AlN, Ta incorporated on the Al sublattice, charge 0, spin 1, about C3v symmetry, nucleus: Al with 4 N at 1.86 to 1.90 Å, 3.19 Å from the atom with the most spin, mean of 6 alike
functional: PBEsol on HSE06 geometries
²⁷Al C_Q: -1.96 MHz
Voronoi spin population of the atom: 0.018 electrons